Computed values

gas-phase dissociation GaMe(NCO) → GaMe + NCO by PBE0-D3(BJ)//ωB97X-D3(BJ) (remark: not checked against measurements) => bond dissociation energy at 0 K 2.96 eV
the gas-phase dissociation TaHF → TaF + H by CCSD(T)//ωB97X-D3(BJ) (remark: not checked against measurements; a ground state's spin is unsure; spin-contaminated) => bond dissociation energy at 0 K 2.65 eV
unimolecular decomposition of Te(CF3)Cl(g) to Te(CF3)(g) and Cl(g) by CCSD(T)//ωB97X-D3(BJ) (remark: not checked against measurements) => bond dissociation energy at 0 K 2.52 eV
gas-phase dissociation Rh(acac)(C2H4) → Rh(C2H4) + acac, acac: acetylacetonato by B2GP-PLYP-D3(BJ)//ωB97X-D3(BJ) (remark: not checked against measurements) => bond dissociation energy at 0 K 3.54 eV
unimolecular decomposition of SeBr2(g) to SeBr(g) and Br(g) by ωB97M-V//ωB97X-D3(BJ) (remark: not checked against measurements) => bond dissociation energy at 0 K 1.89 eV
MoBr(CO)2(g) dissociating to MoBr(CO)(g) and CO(g) by r²SCAN-D4//ωB97X-D3(BJ) (remark: not checked against measurements; a ground state's spin is unsure) => bond dissociation energy at 0 K 1.54 eV
unimolecular decomposition of TiCl2Br2(g) to TiCl2Br(g) and Br(g) by CCSD(T)//ωB97X-D3(BJ) (remark: not checked against measurements; some of this molecule's thresholds have a large triples correction) => bond dissociation energy at 0 K 3.31 eV
unimolecular decomposition of CFCl2I(g) to CFClI(g) and Cl(g) by ωB97M-V//ωB97X-D3(BJ) (remark: not checked against measurements) => bond dissociation energy at 0 K 3.20 eV